Q: What does PBEsol give for AuTaZr2N [#123]?
A: The volume per atom is 16 A^3/atom.

Task: estimate the PET-OMAD-S (machine-learned potential) result for AgPdPtHf [#119].
Answer: volume per atom 16 A^3/atom

Q: What does r2SCAN+D4 give for CaHN [#62]?
A: The volume per atom is 11 A^3/atom.

Q: What does MACE-MPA-0 (machine-learned potential) give for OsYNaH6 [#216]?
A: The volume per atom is 10 A^3/atom.

Q: What does r2SCAN give for ZnPdMg [#38]?
A: The volume per atom is 15 A^3/atom.

Q: What does MACE-MPA-0 (machine-learned potential) give for Zn6ScY [#123]?
A: The volume per atom is 17 A^3/atom.

Task: estimate the r2SCAN result for CdHgZnTe3 [Cm].
Answer: volume per atom 33 A^3/atom

Task: estimate the r2SCAN result for ordered Zn0.25Cd0.25Hg0.5Te [#111].
Answer: volume per atom 34 A^3/atom

Task: estimate the HISS result for AuPt [#194].
Answer: volume per atom 16 A^3/atom

Task: estimate the PBEsol result for TiLa2SnO6 [#14].
Answer: volume per atom 14 A^3/atom

Task: estimate the vdW-DF3-opt2 result for Al3GaN3P [#38] (external pressure of 6 GPa).
Answer: volume per atom 12 A^3/atom

Task: estimate the LDA result for ordered Ti2As0.5Sb0.5Bi [#10].
Answer: volume per atom 20 A^3/atom